At the r²SCAN level, La4BC5 (P2/m) shows an average volume per atom of 17.1 Å3/atom.